Simulation summary

Cs2USb2S6 (space group C2/m), Mössbauer hyperfine parameters of 121Sb; r2SCAN+rVV10; Sb Mössbauer shift δ (w.r.t. InSb): -2.83 mm/s; eQV_zz(Sb): 13.47 mm/s; zz component of the Sb electric-field-gradient tensor in its principal axis system: -30.7 ×10²¹ V/m²; asymmetry parameter of the electric field gradient at Sb: 0.50
Ni4Ir2GaSi (space group P-4m2); r2SCAN meta-GGA; Ga 4p orbital occupancy per atom: 2.5; occupied Ga 4p band centre relative to E_F: -4.46 eV; Si 3p orbital occupancy per atom: 3.0; occupied Si 3p band centre relative to E_F: -5.42 eV